Calculated properties

densified a-SiO2, one CO2 molecule, most stable site in a single supercell, center 2.66 Å from the nearest unperturbed host atom, shortest guest–host distance d(C–O) = 2.73 Å, static by r²SCAN+rVV10 (remark: the glass is a bond-switching model) → net charge of the molecule from Bader analysis -0.03 e, greatest distance between bonded atoms of the molecule 1.170 Å, largest single-atom displacement of the glass network 0.17 Å, strain energy of the glass network 0.05 eV
CH2-bridged OSG (SiCOH) with CH2 at 25% of the bridging sites (modeled as Si32C16O48H32), one CO molecule, most stable site in a single supercell, center 2.8 Å from the nearest unperturbed host atom, shortest guest–host distance d(O–H) = 2.82 Å, static by r²SCAN+rVV10 (remark: the glass is a bond-switching model) → net charge of the molecule from Bader analysis -0.01 e, molecular bond length 1.137 Å, largest single-atom displacement of the glass network 0.11 Å, strain energy of the glass network 0.00 eV
PSG with a 1:8 P:Si atomic ratio (modeled as Si32P4O74), one HCl molecule, most stable site in a single supercell, center 2.68 Å from the nearest unperturbed host atom, shortest guest–host distance d(H–O) = 1.59 Å, static by r²SCAN+rVV10 (remark: the glass is a bond-switching model; for the intact gas, which may also react with the glass) → net charge of the molecule from Bader analysis -0.03 e, molecular bond length 1.346 Å, largest single-atom displacement of the glass network 0.33 Å, strain energy of the glass network 0.18 eV
carbon-doped oxide (SiCOH) with two CH3 for every three Si (amorphous Si27C18O45H54 model), one CO2 molecule, most stable site in a single supercell, center 2.6 Å from the nearest unperturbed host atom, shortest guest–host distance d(O–H) = 2.51 Å, static by r²SCAN+rVV10 (remark: the glass is a bond-switching model) → net charge of the molecule from Bader analysis -0.03 e, greatest distance between bonded atoms of the molecule 1.169 Å, largest single-atom displacement of the glass network 0.63 Å, strain energy of the glass network 0.06 eV
B- and P-doped silica glass with B:P:Si = 3:2:14 (simulated as Si28B6P4O75), one HCl molecule, most stable site in a single supercell, center 2.84 Å from the nearest unperturbed host atom, shortest guest–host distance d(H–O) = 1.65 Å, static by r²SCAN+rVV10 (remark: the glass is a bond-switching model; for the intact gas, which may also react with the glass) → net charge of the molecule from Bader analysis -0.04 e, molecular bond length 1.326 Å, largest single-atom displacement of the glass network 0.15 Å, strain energy of the glass network 0.06 eV
amorphous hydrogenated carbon (a-C:H) containing 36 at.% hydrogen (C96H54 model), one CO molecule, saddle point at one simulation cell's bottleneck, 23-membered C ring, centred 1.57 Å from the closest atom of the pristine glass, closest contact O···H 2.06 Å by r²SCAN+rVV10 (remark: the glass is a bond-switching model; for the intact gas, which may also react with the glass) → net charge of the molecule from Bader analysis -0.11 e, molecular bond length 1.150 Å, largest single-atom displacement of the glass network 0.79 Å, strain energy of the glass network 0.78 eV
organosilicate glass (SiCOH) with one methyl group to three Si (modelled as Si30C10O55H30), one NH3 molecule, at one cell's lowest site, centred 2.28 Å from the nearest atom of the undisturbed glass, closest contact N to Si 2.06 Å, at rest by r²SCAN+rVV10 (remark: the glass is a bond-switching model) → net charge of the molecule from Bader analysis 0.07 e, greatest distance between bonded atoms of the molecule 1.023 Å, largest single-atom displacement of the glass network 0.36 Å, strain energy of the glass network 1.10 eV
hydrogenated amorphous silicon (a-Si:H) containing 10% hydrogen (H12Si108 supercell), one N2 molecule, most stable site in a single supercell, center 2.22 Å from the nearest unperturbed host atom, shortest guest–host distance d(N–H) = 2.42 Å, static by r²SCAN+rVV10 (remark: a learned potential made the glass; for the intact gas, which may also react with the glass) → net charge of the molecule from Bader analysis -0.11 e, molecular bond length 1.115 Å, largest single-atom displacement of the glass network 0.27 Å, strain energy of the glass network 0.09 eV
SiOₓ (amorphous, x = 1.75, cell formula Si40O70), one H2 molecule, single-cell bottleneck in a ring containing 8 silicon and 7 oxygen atoms, center-to-nearest-atom distance 2.58 Å in the pristine glass, closest approach 2.63 Å between H and O, evaluated at the transition state by r²SCAN+rVV10 (remark: the glass is a bond-switching model) → net charge of the molecule from Bader analysis 0.01 e, molecular bond length 0.740 Å, largest single-atom displacement of the glass network 0.09 Å, strain energy of the glass network 0.02 eV
hydrogenated a-SiC containing 42 atom % H (Si40C44H60 supercell), one HF molecule, most stable site in a single supercell, center 2.23 Å from the nearest unperturbed host atom, shortest guest–host distance d(H–H) = 1.45 Å, static by r²SCAN+rVV10 (remark: the glass is a bond-switching model) → net charge of the molecule from Bader analysis -0.07 e, molecular bond length 0.955 Å, largest single-atom displacement of the glass network 0.09 Å, strain energy of the glass network 0.03 eV
amorphous Si42C10O64 cell representing H-free SiOC with 9 at.% C, one N2 molecule, most stable site in a single supercell, center 3.26 Å from the nearest unperturbed host atom, shortest guest–host distance d(N–O) = 3.16 Å, static by r²SCAN+rVV10 (remark: the glass is a bond-switching model; for the intact gas, which may also react with the glass) → net charge of the molecule from Bader analysis -0.01 e, molecular bond length 1.112 Å, largest single-atom displacement of the glass network 0.07 Å, strain energy of the glass network 0.00 eV
Si4O5N2 in the amorphous state, one HF molecule, most stable site in a single supercell, center 2.47 Å from the nearest unperturbed host atom, shortest guest–host distance d(H–O) = 1.61 Å, static by r²SCAN+rVV10 (remark: a learned potential made the glass; for the intact gas, which may also react with the glass) → net charge of the molecule from Bader analysis -0.05 e, molecular bond length 0.957 Å, largest single-atom displacement of the glass network 0.05 Å, strain energy of the glass network 0.07 eV